Compound; Case; Theory; Remark; Result
a-GaZnO (Ga:Zn = 5:1); "O atom (bonded to 2 Ga and 1 Zn; 3.00 Å from the defect) at an O vacancy holding two H (charge +2; as one H on metal and a hydroxyl; the missing O was bonded to 3 Ga; nearest metals Ga at 1.9 Å, Ga at 2.0 Å, Ga at 2.1 Å, Zn at 3.0 Å and Ga at 3.1 Å)"; HSE06 on r2SCAN geometries; "such values missed their lab check; a learned potential made the glass"; quadrupole coupling C_Q of ¹⁷O 5.00 MHz
Co monomer on Al(111) with a quarter of the first-layer atoms replaced by Ga; -; r2SCAN+rVV10; "this method missed its lab check on metal adatoms; functionals disagree on its spin; the added element's arrangement is assumed; one such structure, met by chance"; adsorption energy from the free atom, once it has entered or rearranged the surface -5.035 eV
CH₃CH₂OH* → CH₃CH₂O* + H*, Ru(0001), 3.1 Me-amd nm⁻² precoverage; 1.59 nm² cell, Me-amd: N,N'-dimethylacetamidinate; r2SCAN+rVV10//rev-vdW-DF2; the same calculation in rev-vdW-DF2 missed its lab check on clean surfaces' barriers; "activation barrier from the adsorbed reactant 0.65 eV; reverse activation barrier from the separately adsorbed products 1.00 eV"
Ni on the Cu site at the (112)[11̄0] symmetric tilt grain boundary in θ-CuAl₂; Γ = 1/0.83 atoms/nm²; RPBE; "not checked against measurements; the fracture surfaces are metastable"; Rice-Wang change in the work of separation per solute atom (negative if embrittling) (solute at its most stable site on either fracture surface) 0.38 eV